First-principles data

Crystal & Symmetry & Theory & Crystallographic density D$_x$ [g cm⁻³] & Energy above the lowest-energy combination of other phases [meV atom⁻¹] & E$_{coh}$ [eV/atom] & Fermi-level density of states [per eV per atom] \\
\hline
ReGe2 & I4/mmm & DFT (r2SCAN) & 12.37 & 285 & 4.82 & 0.48 \\